DFT results

formula & symmetry & method & remark & static dielectric constant ε$_{0}$ \\
\hline
ordered Zn$_{1.5}$Cd$_{0.5}$TaN$_{3}$ & C2 & PBEsol & - & 24 \\
KCa$_{2}$BiO$_{5}$ & Immm & PBEsol & - & 26 \\
Ca$_{3}$Bi$_{3}$As$_{2}$PSe$_{3}$ & Cm & PBEsol & doubtful & 34 \\
ordered Mg$_{0.5}$Cd$_{0.5}$SnO$_{3}$ & R3 & PBEsol & - & 12 \\
Sr4PbS5 & I4/m & PBEsol & - & 25 \\
SnSi3O8 & Immm & PBEsol & - & 27 \\
Al2Si2S3O3 & P1 & r2SCAN+D4 & - & 10 \\
Rb$_{2}$KTa$_{3}$O$_{9}$ & P3m1 & PBEsol & - & 214 \\
ordered MgSe$_{0.5}$S$_{0.5}$ & P4/mmm & PBEsol & - & 18 \\
Cs2SnCl4I2 & I4/mmm & PBEsol & doubtful & 8 \\
Cd$_{5}$PbS$_{6}$ & C2/m & PBEsol & doubtful & 40 \\
Y4SeS7 & P1 & r2SCAN+D3(BJ)-ATM & - & 11 \\
Ba2HfZrO6 & Fm-3m & PBEsol & - & 52 \\
CaZn$_{2}$TeO$_{6}$ & R3 & PBEsol & - & 16 \\
SrMg$_{2}$H$_{6}$ & P$\bar{3}$1m & PBEsol & - & 23 \\
AgZn$_{2}$AlS$_{4}$ & I$\bar{4}$2m & PBEsol & - & 9 \\
ordered Y$_{2}$Si$_{1.5}$Ge$_{0.5}$O$_{7}$ & P2$_{1}$ & PBEsol & - & 11 \\
InGa$_{5}$P$_{6}$ & Pmm2 & PBEsol & - & 13 \\
ordered RbNa$_{0.5}$Li$_{0.5}$CuAs & Pm & PBEsol & doubtful & 14 \\
ordered MgAl$_{0.5}$Ga$_{1.5}$O$_{4}$ & Cm & r2SCAN & - & 10 \\
Li$_{3}$Lu$_{3}$SeS$_{5}$ & Cm & PBEsol & - & 18 \\
Sr$_{2}$WO$_{5}$ & C2 & PBEsol & - & 8 \\
YSc$_{3}$Al$_{4}$O$_{12}$ & Pm & PBEsol & - & 19 \\
Li3PTe2Se2 & Pc & r2SCAN & - & 8 \\